crystal & symmetry & system & functional & remark & result \\
\hline
AlAuO$_2$ & R-3m & neutral Au vacancy ($\mathrm{V_{Au}}$), 28-atom simulation cell & DFT-PBEsol & doubtful & density of states within about 0.4 eV of the Fermi level 0.141 states/eV per atom \\
MnVBi2 & P-3m1 & (11-20) surface, 8.4 Å film & DFT-PBE & - & work function 4.33 eV \\